DFT results

r²SCAN+rVV10 predicts that I6 K2 Te1 [P4/mnc] has a crystal density of 4.32 g/cm3, an energy relative to competing phases of 15 meV/atom and an E_coh of 2.29 eV per atom. r²SCAN gives Li11Sr2N5 [Cmmm] a crystal density of 2.25 g/cm3, an energy relative to competing phases of 3 meV/atom and an E_coh of 3.00 eV per atom. r²SCAN+U+rVV10 gives F23 Mn12 [Pmm2] a crystal density of 3.93 g/cm3 and an energy relative to competing phases of 48 meV/atom. r²SCAN gives Au1 Li1 Sn1 [P63/mmc] a crystal density of 9.24 g/cm3, an energy relative to competing phases of -4 meV/atom, an E_coh of 3.18 eV per atom and a density of states at the Fermi level of 0.25 per eV per atom. r²SCAN+rVV10 predicts that K2 Pt1 [I4/mcm] has a crystal density of 4.88 g/cm3, an E_coh of 2.62 eV per atom and a density of states at the Fermi level of 0.43 per eV per atom. Experiment gives NiS2 (Pa-3) a density of 4.435 g/cm³ (300 K). r²SCAN gives pyrite-type NiS2 [Pa-3] a crystal density of 4.42 g/cm3, an energy relative to competing phases of -52 meV/atom and an E_coh of 3.95 eV per atom. GGA-PBE predicts that β-Ag2CdI4 [I-4] has a crystal density of 4.97 g/cm3, an energy relative to competing phases of -2 meV/atom and an E_coh of 2.00 eV per atom. r²SCAN+U gives F6 Fe1 O1 Sb1 [Imma] a crystal density of 3.52 g/cm3 and an energy relative to competing phases of 96 meV/atom. r²SCAN predicts that Tl4MoO5 [I-4] has a crystal density of 6.74 g/cm3, an energy relative to competing phases of 85 meV/atom and an E_coh of 4.10 eV per atom. r²SCAN gives Co6 Mn1 [R-3] a crystal density of 8.61 g/cm3, an E_coh of 4.50 eV per atom and a density of states at the Fermi level of 0.76 per eV per atom. r²SCAN+rVV10 predicts that Ni3 O4 Rb2 [R-3m] has a crystal density of 4.97 g/cm3, an energy relative to competing phases of 10 meV/atom and an E_coh of 4.37 eV per atom. r²SCAN+U+rVV10 predicts that Br12 Mn3 W2 [P2/m] has a crystal density of 5.22 g/cm3. r²SCAN+rVV10 predicts that MnNi2Pd [P4/mmm] has a crystal density of 9.39 g/cm3, an energy relative to competing phases of 61 meV/atom, an E_coh of 4.65 eV per atom and a density of states at the Fermi level of 0.47 per eV per atom. r²SCAN gives Cr1 K1 Li1 O4 [P63] a crystal density of 2.49 g/cm3, an energy relative to competing phases of -2 meV/atom and an E_coh of 4.62 eV per atom. In experiments on In2 Mg1 Te4 (β-Cu2HgI4 type, I-42m), the density is 5.39 g/cm³. r²SCAN+rVV10 predicts that In2 Mg1 Te4 [I-4] has a crystal density of 5.15 g/cm3, an energy relative to competing phases of -11 meV/atom and an E_coh of 3.05 eV per atom. r²SCAN predicts that B2 Fe2 Mn3 [C2/c] has a crystal density of 6.72 g/cm3, an energy relative to competing phases of 160 meV/atom, an E_coh of 4.59 eV per atom and a density of states at the Fermi level of 0.57 per eV per atom. r²SCAN+rVV10 gives Cs1 I4 Mo1 [R3m] a crystal density of 4.75 g/cm3 and an E_coh of 2.92 eV per atom. r²SCAN gives Cr3 H2 O8 Os1 [C2/m] a crystal density of 6.28 g/cm3 and an E_coh of 5.06 eV per atom. r²SCAN gives K4 Nb2 O16 W3 [Fmm2] a crystal density of 5.92 g/cm3, an energy relative to competing phases of 71 meV/atom and an E_coh of 5.90 eV per atom. r²SCAN predicts that Be8 Si4 Te3 Ti9 [P-62m] has a crystal density of 4.79 g/cm3, an energy relative to competing phases of 77 meV/atom, an E_coh of 4.61 eV per atom and a density of states at the Fermi level of 0.57 per eV per atom. r²SCAN predicts that B2 H1 Nb2 Ni1 [P4/mbm] has a crystal density of 7.69 g/cm3, an energy relative to competing phases of 24 meV/atom, an E_coh of 5.94 eV per atom and a density of states at the Fermi level of 0.31 per eV per atom. Measurements on AgInTe2 (I-42d) find a density of 6.12 g/cm³ (chalcopyrite, X-ray) and a cohesive energy of 2.68 eV per atom (mass spectrometry). r²SCAN gives chalcopyrite AgInTe2 a crystal density of 5.82 g/cm3, an energy relative to competing phases of -37 meV/atom and an E_coh of 2.83 eV per atom. r²SCAN+rVV10 predicts that AcGaN [C2/m] has a crystal density of 8.28 g/cm3, an E_coh of 4.78 eV per atom and a density of states at the Fermi level of 0.263 per eV per atom. r²SCAN predicts that Cl6 Li1 Na1 V2 [R3] has a crystal density of 2.71 g/cm3, an energy relative to competing phases of 25 meV/atom and an E_coh of 3.82 eV per atom.